Simulation summary

- CH2NC(CH3)NCH adsorbed on Al/Ru-terminated RuAl(110): rev-vdW-DF2 (remark: this method missed its lab check; some starts fell apart, so it may be short-lived) formation energy E_f with respect to gaseous CH4, NH3 and H2 3.73 eV
- O_i near the a-HfO2/a-Al2O3 interface, depth 4.4 Å in a-HfO2 from interface 2, q = +2: 1 Hf and 2 O neighbours, q = -2: 3 Hf neighbours, EF = E_VBM(a-HfO2), referenced to gas-phase O2: r2SCAN meta-GGA (remark: one site in one model; not checked against measurements) E_f (q = +1) 0.77 eV, E_f (q = 0) 0.70 eV
- SiH2CH3 adsorbed on Si-terminated Mo3Si(110) precovered with 3.0 CO per nm², 1.35 nm² cell: optB88-vdW//rev-vdW-DF2 (remark: the same calculation in rev-vdW-DF2 missed its lab check on clean surfaces) formation energy E_f with respect to gaseous CH4, SiH4 and H2 -0.96 eV, change in E_ads with respect to the pristine surface (positive = less strongly bound) -0.06 eV
- Co/Si-terminated CoSi2(110) with adsorbed CH3N(CH2)CHCH: optB88-vdW//rev-vdW-DF2 (remark: the same calculation in rev-vdW-DF2 missed its lab check) formation energy E_f with respect to gaseous CH4, NH3 and H2 3.51 eV
- Ti(HCl)Cp(NH)Cl2 adsorbed on N/Ti-terminated TiN(100): rev-vdW-DF2 (remark: this method missed its lab check; a bond is so stretched that an adsorbate may be little more than its pieces; some starts fell apart, so it may be short-lived) formation energy with Ti(s), CH4(g), HCl(g), NH3(g) and H2(g) as reference species -0.61 eV
- CCCH(O)O* on Ir(100): r²SCAN+rVV10//rev-vdW-DF2 (remark: the same calculation in rev-vdW-DF2 missed its lab check) formation energy E_f with respect to gaseous CH4, H2O and H2 4.98 eV
- SiH2 adsorbate on delta-Ni2Si(100) indexed with b < a < c, Ni termination, precovered with Si at 13.4 nm⁻², simulation cell of 1.05 nm² in the surface plane: r²SCAN+rVV10//rev-vdW-DF2 (remark: the same calculation in rev-vdW-DF2 missed its lab check on clean surfaces) energy of formation from SiH4(g) and H2(g) -0.68 eV, change in E_ads with respect to the pristine surface (positive = less strongly bound) 0.74 eV
- interstitial H in amorphous In-Ga-Sn oxide (In:Ga:Sn = 4:1:1), mean over sites, Fermi level at the conduction band minimum, against ½H2: DD-PBE0 (remark: a learned potential made the glass; not checked against measurements; some of its traps are shallow in r2SCAN, and may ionise in a larger cell) E_f (q = -1) 0.53 eV